Computed values

With DFT-PBEsol, we obtain for AgCu2Bi [Pmmn] a density of states within about 0.2 eV of the Fermi level of 0.344 states/eV per atom.
Calculations on tetragonal Fe5W3 [P4/mmm, tetragonal] with DFT-PBEsol yield a density of states within about 0.2 eV of the Fermi level of 0.808 states/eV per atom, a spin polarisation near the Fermi level of 4.61 %, a shear modulus (Hill average) of 93.39 GPa, a Young's modulus (Hill average) of 250.5 GPa, an elastic constant C11 of 332.4 GPa and an elastic constant C12 of 226.8 GPa.